Simulation summary

Task: estimate the PET-OMat-S (machine-learned potential) result for a neutral Nb-site vacancy (site 1 of 4) in monoclinic Nb4Zr3N7 (Cm) (42-atom simulation cell, with respect to the elemental phases).
Answer: defect formation energy 0.57 eV

Q: What does DFT (r2SCAN) give for a neutral Pd-on-Zn antisite defect in tetragonal ZnPd2Mg (I4/mmm) (32-atom simulation cell, with respect to the elemental phases)?
A: The defect formation energy is 0.52 eV.

Q: What does hybrid DFT (HSE06) give for a neutral Si-site vacancy in hexagonal Cr3Zr2Si (P63/mmc) (36-atom simulation cell, with respect to the elemental phases) (remark: doubtful: it includes the strain energy of another functional's geometry)?
A: The defect formation energy is 5.12 eV.

Task: estimate the r2SCAN+SOC result for a neutral C-site vacancy (site 3 of 3) in trigonal NbTa2C3 (P-3m1) (48-atom simulation cell, with respect to the elemental phases) (remark: doubtful).
Answer: defect formation energy 0.69 eV

Q: What does r2SCAN+rVV10 give for a neutral Zn-on-Al antisite defect (site 2 of 3) in orthorhombic Al3Zn3Ta2 (Pmmm) (32-atom simulation cell, with respect to the elemental phases) (remark: doubtful: it includes the strain energy of another functional's geometry)?
A: The defect formation energy is -0.05 eV.

Q: What does r2SCAN+SOC give for a neutral Zn-site vacancy in tetragonal BiZnPd6 (P4/mmm) (32-atom simulation cell, with respect to the elemental phases) (remark: doubtful: it includes the strain energy of another functional's geometry)?
A: The defect formation energy is 2.76 eV.

Q: What does DFT (PBEsol) give for a neutral Pd vacancy in Pd4Zn2SnGe (P4/mmm) (32-atom cell, from the pure elements)?
A: The defect formation energy is 1.04 eV.

Task: estimate the hybrid DFT (HSE06) result for a neutral Al-site vacancy (site 2 of 2) in hexagonal AlAg2 (P-62m) (27-atom supercell, Al-rich conditions) (remark: doubtful: it includes the strain energy of another functional's geometry).
Answer: defect formation energy 0.32 eV

Task: estimate the DFT (r2SCAN) result for a neutral Sn-on-Ca antisite defect in tetragonal Sn2Zn2Ca (P4/nmm) (30-atom simulation cell, with respect to the elemental phases).
Answer: defect formation energy 2.87 eV

Task: estimate the DFT (r2SCAN) result for a neutral H-site vacancy in a sheet of VSe2H (48-atom simulation cell, with respect to the elemental phases).
Answer: defect formation energy -0.20 eV

Task: estimate the DFT (PBEsol) result for a neutral Ge-site vacancy in tetragonal Ba5Ge2Bi (I4/mcm) (32-atom simulation cell, with respect to the elemental phases).
Answer: defect formation energy 1.95 eV

Q: What does DFT (r2SCAN) give for a neutral Si-site vacancy in tetragonal MnCu2SiS4 (I-42m) (32-atom simulation cell, with respect to the elemental phases)?
A: The defect formation energy is 3.87 eV.

Q: What does PET-MAD-S 1.6 (machine-learned potential) give for a neutral S vacancy (3-fold site) in AuSbOS (P21) (32-atom cell, from the pure elements)?
A: The defect formation energy is 1.24 eV.

Q: What does hybrid DFT (HSE06) give for a neutral Si-site vacancy (site 1 of 2) in trigonal MoW3Si2C6 (P3m1) (48-atom simulation cell, with respect to the elemental phases) (remark: doubtful: it includes the strain energy of another functional's geometry)?
A: The defect formation energy is 4.17 eV.

Q: What does PET-OMat-S (machine-learned potential) give for a neutral Mo-site vacancy in cubic Mo2Hf (Fd-3m) (24-atom supercell, Hf-rich conditions)?
A: The defect formation energy is 2.68 eV.

Task: estimate the rev-vdW-DF2 result for a neutral C-site vacancy (site 1 of 2) in monoclinic Ta5C2N3 (Cm) (30-atom simulation cell, with respect to the elemental phases) (remark: doubtful: it includes the strain energy of another functional's geometry).
Answer: defect formation energy 2.22 eV

Q: What does r2SCAN+D3(BJ)-ATM give for a neutral Zn-site vacancy (site 2 of 4) in triclinic ZnCdSeTe (P1) (32-atom simulation cell, with respect to the elemental phases) (remark: doubtful: it includes the strain energy of another functional's geometry)?
A: The defect formation energy is 3.16 eV.

Task: estimate the hybrid DFT (HSE06) result for a neutral Si-site vacancy in trigonal AuSrSi (P3m1) (54-atom simulation cell, with respect to the elemental phases) (remark: doubtful: it includes the strain energy of another functional's geometry).
Answer: defect formation energy 0.80 eV

Task: estimate the hybrid DFT (HSE06) result for a neutral Ni-site vacancy (site 3 of 5) in orthorhombic Ni8PdFeMn2 (Amm2) (24-atom simulation cell, with respect to the elemental phases) (remark: doubtful: it includes the strain energy of another functional's geometry).
Answer: defect formation energy 2.34 eV

Q: What does DFT (r2SCAN) give for a neutral B interstitial in Cu6InO8Cl (Fm-3m) (32-atom cell, from the pure elements)?
A: The defect formation energy is -2.84 eV.

Q: What does hybrid DFT (HSE06) give for a neutral Se-site vacancy in monoclinic InNaSeTe (Cc) (32-atom simulation cell, with respect to the elemental phases) (remark: doubtful: it includes the strain energy of another functional's geometry)?
A: The defect formation energy is 2.09 eV.

Task: estimate the r2SCAN+D3(BJ)+SOC result for a neutral S interstitial in monoclinic HfSTe (P21/m) (24-atom simulation cell, with respect to the elemental phases) (remark: doubtful: it includes the strain energy of another functional's geometry).
Answer: defect formation energy 0.93 eV

Q: What does DFT (r2SCAN) give for a neutral Zn vacancy (site 2 of 2) in Mg2Zn2STe3 (Pm) (32-atom cell, from the pure elements)?
A: The defect formation energy is 3.10 eV.

Task: estimate the optB88-vdW result for a neutral Hf-site vacancy (site 2 of 2) in tetragonal Fe4TaHf3 (P4/mmm) (32-atom simulation cell, with respect to the elemental phases) (remark: doubtful: it includes the strain energy of another functional's geometry).
Answer: defect formation energy 3.71 eV